First-principles data

We ran r²SCAN on a Si dangling bond with three C neighbors and an added Cl atom near the polar 4H-SiC/SiO₂ interface in model 3 (0.7 Å deep in 4H-SiC, interface 1, Si-face (0001) 4H-SiC/SiO₂) (remark: one site in one model; shallow levels aren't counted; a lower structure may be missing; its depth differs with its charge) and found that its stable charge across the gap of 4H-SiC is 0.00 e.